At the rev-vdW-DF2 level, Ti3MoC4(11-20) (space group R-3m) (4.6 Å thin film) shows a density of states within about 0.2 eV of the Fermi energy of 0.523 states/eV per atom.